Computed values

Q: What does PET-OMAD-S (machine-learned potential) give for Au₃BaSr [Amm2, no. 38]?
A: The bulk elastic modulus is 43 GPa.

Q: What does PBEsol give for Ba3Au8Sn3 [C2/m]?
A: The bulk elastic modulus is 68 GPa.

Task: estimate the MACE-MPA-0 (machine-learned potential) result for ordered Rb₄PtAs₁.₅P₀.₅ [Cm, no. 8].
Answer: bulk elastic modulus 14 GPa

Q: What does SevenNet-l3i5 (machine-learned potential) give for ordered Ta₀.₇₅Nb₀.₂₅CoP [Pm, no. 6]?
A: The bulk elastic modulus is 242 GPa.

Q: What does PBEsol give for ordered Zr₀.₅Ti₀.₅Fe [P4/mmm, no. 123]?
A: The bulk elastic modulus is 188 GPa.

Q: What does PBEsol give for GaLiSSe [I2₁2₁2₁, no. 24]?
A: The bulk elastic modulus is 43 GPa.

Task: estimate the PBEsol result for Ni₇Pt₃ [C2/m, no. 12].
Answer: bulk elastic modulus 242 GPa

Q: What does PBEsol give for CSi₇Sn₂ [R3m, no. 160]?
A: The bulk elastic modulus is 86 GPa.

Q: What does r2SCAN+D3(BJ) give for Ti2NbTe6 [C2/m]?
A: The bulk elastic modulus is 31 GPa.

Q: What does PBEsol give for ordered BeGeP₀.₅As₁.₅ [C2, no. 5]?
A: The bulk elastic modulus is 79 GPa.

Task: estimate the HISS result for SrPt3Ga4 [P4/mmm].
Answer: bulk elastic modulus 106 GPa

Q: What does PBEsol give for CdPb₂Se₂Te [P3̄m1, no. 164]?
A: The bulk elastic modulus is 56 GPa.

Task: estimate the HSE06 result for Hf₂NbSb [P4/mmm, no. 123].
Answer: bulk elastic modulus 136 GPa

Task: estimate the PBEsol result for AlNbRhRu [P4mm, no. 99].
Answer: bulk elastic modulus 228 GPa

Task: estimate the SevenNet-l3i5 (machine-learned potential) result for BaGa₄Ir₂Pd [R3̄m, no. 166].
Answer: bulk elastic modulus 84 GPa

Q: What does PET-OMat-S (machine-learned potential) give for AgAsGa₂SSe [C222₁, no. 20]?
A: The bulk elastic modulus is 55 GPa.

Task: estimate the PET-OMAD-S (machine-learned potential) result for PtY₃Zn₂ [P3̄m1, no. 164].
Answer: bulk elastic modulus 81 GPa

Task: estimate the HSE06 result for NbNi₃ [P6₃/mmc, no. 194].
Answer: bulk elastic modulus 230 GPa

Task: estimate the SevenNet-l3i5 (machine-learned potential) result for Fe₃GaSi₂ [P6/mmm, no. 191].
Answer: bulk elastic modulus 158 GPa

Task: estimate the PBEsol result for GeRuTa [P6̄m2, no. 187].
Answer: bulk elastic modulus 240 GPa

Q: What does PET-MAD-S 1.6 (machine-learned potential) give for Cu5Al4 [I4/mmm]?
A: The bulk elastic modulus is 111 GPa.

Task: estimate the PBEsol result for Au₃CuPd₂Sn₆ [C2/m, no. 12].
Answer: bulk elastic modulus 100 GPa

Task: estimate the PET-OMat-S (machine-learned potential) result for CdSnZn2Te4 [I-4] (remark: doubtful: the cell is unstable against strain in DFT).
Answer: bulk elastic modulus 34 GPa

Q: What does PET-OMAD-S (machine-learned potential) give for CdGaSbSe [R3m, no. 160]?
A: The bulk elastic modulus is 48 GPa.